First-principles data

Li2In (Cmcm) was studied in PBEsol, where its volume equals 18 Å3/atom.
Al2Ga2N3As (P3m1, #156) was studied in HSE06, where its volume equals 13 Å3/atom.
Al3AgNi2 (Cmmm, #65) was studied in HSE06, where its volume equals 13 Å3/atom.
Within r2SCAN+rVV10, PdTeO3 (P21/m, #11) (-1% biaxial strain in the (001) plane) is found to have a volume of 15 Å3/atom.
Within M06-SX, PtAgNaCl6 (P312, #149) is found to have a volume of 25 Å3/atom.
CuPtBa (P-6m2, #187) was studied in PBEsol, where its volume equals 24 Å3/atom.
Within vdW-DF-C09, AuCs3C4N4 (R3c, #161) is found to have a volume of 23 Å3/atom.
MnVK2F6 (Fm-3m, #225) was studied in SevenNet-0 (machine-learned potential), where its volume equals 15 Å3/atom.
CaCdSn2O6 (Imm2) was studied in r2SCAN+D3(BJ), where its volume equals 12 Å3/atom.
Within r²SCAN, Hf2VIrO8 (Cmm2) is found to have a volume of 11 Å3/atom.
Within LDA, GaTlCs2Se6 (Cm, #8) is found to have a volume of 31 Å3/atom.
Sn3SeTe2 (C2/m) was studied in HISS, where its volume equals 31 Å3/atom.
Within PBEsol, Cu6Pt3Ni2Co (C2/m, #12) is found to have a volume of 12 Å3/atom.
Within PET-OMat-S (machine-learned potential), Rh6Lu2YCa3 (Cmmm, #65) is found to have a volume of 20 Å3/atom.
Within r²SCAN, ordered Ca2NCl0.5I0.5 (P-6m2, #187) (at 2 GPa) is found to have a volume of 20 Å3/atom.
Within PET-OMat-S (machine-learned potential), ordered Hf5Zn0.5Cd0.5 (I4/mmm, #139) is found to have a volume of 22 Å3/atom.